{"formula": "gas-phase dissociative ionization e⁻ + V(NMe2) → V + NMe2⁺ + 2 e⁻", "xc": "PBE0-D3(BJ)//ωB97X-D3(BJ)", "remark": "not checked against measurements; a ground state's spin is unsure; the ion is taken intact, though it has a lower isomer", "0 K thermochemical limit for the reaction [eV]": 11.99}